According to r2SCAN on HSE06 geometries, the Ru_Zr defect in monoclinic ZrO2 (charge -3, spin 1/2, about C1 symmetry, nucleus: Zr with 7 O at 2.01 to 2.30 Å and 1 Ru at 2.79 Å, 2.79 Å from the atom with the most spin) (remark: hardly checked against measurements for such a metal; this charge is never the stable one; the isotropic part lacks core polarization; in a test radical the isotropic part was over 25% off the all-electron value) has a ⁹¹Zr anisotropic hyperfine coupling constant b (A∥ = a + 2b) of 0.57 MHz. At the DD-PBE0 on HSE06 geometries level, a Ga_Hf-C_O pair in ordered Hf0.5Zr0.5O2 (Pc) (polar orthorhombic phase, Hf and Zr in alternate (001) planes, charge 0, spin 1/2, on the O site with 2 Hf and 1 Zr at a mean 2.11 Å, about C1 symmetry, nucleus: Zr with 7 O at 2.08 to 2.24 Å, 3.1 Å from the atom with the most spin) (remark: this charge is never the stable one; the isotropic part lacks core polarization) shows a ⁹¹Zr anisotropic hyperfine coupling constant b (A∥ = a + 2b) of -1.81 MHz.